{"formula": "LaRbS2(11-20)", "sg": "#166", "case": "8.5 Å film", "xc": "hybrid DFT (HSE06)", "mean distance to the nearest neighbour [Å]": 2.899, "distance between the film's outermost nuclei [Å]": 6.688, "shortest distance between two atoms [Å]": 2.718}
{"formula": "montebrasite (LiHAlPO5)", "case": "neutral Al-site vacancy (site 1 of 2), 36-atom cell", "xc": "hybrid DFT (HSE06)", "remark": "doubtful: differences from other cells or methods may come from unequal k-meshes, smearings or other settings", "largest spin moment on one atom [μB]": 0.403}
{"formula": "CoAl3", "sg": "P63/mmc", "xc": "WC", "density of states within about 0.2 eV of the Fermi level [states/eV per atom]": 0.202}
{"formula": "RuCaB", "sg": "#129", "xc": "hybrid DFT (HSE06)", "volume [Å³ per atom]": 21.5}
{"formula": "Zn6CuIr", "sg": "#25", "case": "neutral Ir-on-Zn antisite (site 3 of 4), 32-atom cell, from the pure elements", "xc": "DFT (r2SCAN)", "defect formation energy [eV]": 0.13}
{"formula": "glaserite-type Ru2NaRb3O8", "xc": "DFT (PBEsol)", "largest spin moment on one atom [μB]": 0.846}
{"formula": "In2Ag2Au7", "sg": "#12", "xc": "DFT (r2SCAN)", "density of states within about 0.4 eV of the Fermi level [states/eV per atom]": 0.278}
{"formula": "AlInCu2S2Se2(100)", "sg": "#5", "case": "5.5 Å film", "xc": "hybrid DFT (HSE06)", "theoretical smallest direct gap [eV]": 2.424}
{"formula": "YCa3", "sg": "#129", "xc": "GAM", "density of states within about 0.4 eV of the Fermi level [states/eV per atom]": 1.257}
{"formula": "NiBaF6", "case": "film with its surfaces parallel to the (11-20) planes, about 11 Å thick", "xc": "HSE12", "theoretical band gap [eV]": 4.35}
{"formula": "SnHf3N2", "sg": "#194", "case": "neutral N-site vacancy, 36-atom cell, from the pure elements", "xc": "r2SCAN+SOC", "remark": "doubtful: it includes the strain energy of another functional's geometry", "defect formation energy [eV]": 3.55}
{"formula": "In4Au5Ni(010)", "sg": "#12", "case": "8.0 Å film", "xc": "DFT (PBEsol)", "density of states within about 0.2 eV of the Fermi level [states/eV per atom]": 0.385}
{"formula": "Mn2As(110)", "sg": "#216", "case": "7.7 Å film", "xc": "DFT (PBEsol)", "remark": "doubtful", "theoretical band gap [eV]": 0.00}
{"formula": "InBN2(110)", "sg": "#122", "case": "6.3 Å film", "xc": "DFT (r2SCAN)", "theoretical band gap [eV]": 0.82}
{"formula": "Mn3Pt12Ga", "sg": "P4/mmm", "xc": "DFT (PBEsol)", "remark": "doubtful", "net spin moment of the cell [μB]": 12.33}
{"formula": "Al2In3N4As(11-20)", "sg": "#160", "case": "3.5 Å film", "xc": "hybrid DFT (HSE06)", "electron affinity [eV]": 3.59}
{"formula": "Pt2Rh3Ru2", "sg": "#12", "xc": "DFT (PBEsol)", "density of states within about 0.4 eV of the Fermi level [states/eV per atom]": 1.218, "shear modulus (Hill average) [GPa]": 174.7, "Young's modulus (Hill average) [GPa]": 440.9, "Poisson's ratio (Hill average)": 0.262, "longitudinal speed of sound in a polycrystal [km/s]": 5.926, "transverse speed of sound in a polycrystal [km/s]": 3.366}
{"formula": "Al2Cu2AuAgMn2", "sg": "#115", "xc": "DFT (r2SCAN)", "remark": "doubtful: it includes the strain energy of another functional's geometry", "energy of mixing from MnAuCuAl and MnAgCuAl in the F-43m structure [meV/atom]": 1.861}
{"formula": "Sc6GeSe2S3", "sg": "#12", "case": "neutral interstitial Sc, 36-atom cell, from the pure elements", "xc": "OFR2", "remark": "doubtful: it includes the strain energy of another functional's geometry", "defect formation energy [eV]": 4.20}
{"formula": "Ga7Te10", "sg": "R32", "case": "Cu substituting for Ga (site 2 of 3), 1 in 14", "xc": "hybrid DFT (HSE06)", "lattice constant a [Å]": 14.76, "lattice constant c [Å]": 17.80, "mean distance from the doped site to its 4 nearest neighbours [Å]": 2.625, "change in volume per atom [%]": 0.691}
{"formula": "AlGa2Sr(001)", "sg": "#62", "case": "17.2 Å film", "xc": "WC", "density of states within about 0.2 eV of the Fermi level [states/eV per atom]": 0.329}
{"formula": "RhTeBr", "sg": "#156", "case": "freestanding sheet, 2 layers", "xc": "r2SCAN+D3(BJ)", "mean distance to the nearest neighbour [Å]": 2.598, "mean spacing of the layers [Å]": 6.293}
{"formula": "Ta3Nb4Rh", "case": "(110) film, about 9 Å thick", "xc": "hybrid DFT (HSE06)", "work function [eV]": 4.64}
{"formula": "L12 Co3Ta", "sg": "#221", "case": "Bi dopant on a Ta site, 1 in 8", "xc": "DFT (LDA)", "density of states within about 0.4 eV of the Fermi level [states/eV per atom]": 1.187}